First-principles data

| formula | space group | method | shear elastic modulus [GPa] | tensile modulus [GPa] | Poisson's ratio | D_calc [g/cm³] | inverse volume compressibility [GPa] | Ranganathan–Ostoja-Starzewski anisotropy index |
|---|---|---|---|---|---|---|---|---|
| tetragonal Co2NdGe2 | #139 | r2SCAN | 71.8 | 178 | 0.24 | 8.13 | 114 | 0.23 |